| compound | space group | theory | result |
|---|---|---|---|
| tetragonal Li1 Te1 Tl1 | P4/nmm, #129 | r2SCAN+rVV10, quasi-harmonic to first order | αV/3 at 300 K (r2SCAN) 24.6 ppm/K; mode-averaged Gruneisen parameter ⟨γ⟩ at T = 300 K (vdW-corrected r2SCAN) 1.44; (∂P/∂T)_V at 300 K (r2SCAN) 2.00 MPa/K |
| tetragonal Fe8 Sn1 Zr3 | P-4m2, #115 | r2SCAN meta-GGA | D_calc 7.86 g cm⁻³; energy relative to competing phases 32 meV atom⁻¹; cohesive energy of the solid 4.99 eV/atom; density of states at the Fermi energy 0.38 per eV per atom |
| cubic Al1 Cl6 Cs2 Tl1 | Fm-3m, #225 | r2SCAN+rVV10 | formation energy per atom -1.98 eV/atom |
| ZrTiO4 | I-4m2 | an independent-particle absorption spectrum (r2SCAN, shifted to G0W0's gap) | computed absorption onset relative to the band gap 0.37 eV |
| rutile CoF2 | - | HSE06 hybrid DFT | magnetization M 0.00 Bohr magnetons per atom |
| monoclinic Ge1 S1 Sr1 Te1 | P21/m, #11 | r2SCAN meta-GGA | atomic volume 28.1 Å³/atom |
| monoclinic Hg2 O8 Te3 | C2/c, #15 | HSE06 hybrid DFT | static εr 22.3 |
| LiAg2 | I4/mmm | r2SCAN meta-GGA | magnetization M 0.00 Bohr magnetons per atom |
| ZrP | Fm-3m | r2SCAN meta-GGA | electrical resistivity at 300 K 26.8 μΩ-cm |
| hexagonal Al1 Pt2 Zr1 | P63/mmc, #194 | r2SCAN meta-GGA | solar absorptance αs (flat surface) 52 %; localised surface plasmon Q factor (−ε1/ε2) for 633 nm light 0.00; reflectance at 633 nm 37 %; luminous transmittance in daylight (10 nm film) 34 %; polarised reflectance contrast ΔR at 633 nm 17 points; ratio of the two largest principal plasma energies (smaller/larger) 1 |
| monoclinic Br1 Hg1 I1 | Cc, #9 | r2SCAN+rVV10 | D_calc 6.20 g cm⁻³; energy relative to competing phases 27 meV atom⁻¹; cohesive energy of the solid 1.64 eV/atom |
| hexagonal Ba6 In1 N2 | P-6m2, #187 | r2SCAN meta-GGA | majority-minus-minority spin polarisation of the current 0.0 %; minimum plasma frequency over all directions 0.61 eV; maximum plasma frequency over all directions 1.96 eV; ρλ figure of merit 50.8 10⁻¹⁶ Ω m²; resistivity times electron mean free path along the axis where the product is smallest 35.9 10⁻¹⁶ Ω m²; ρλ figure of merit along the least favorable axis 303.6 10⁻¹⁶ Ω m² |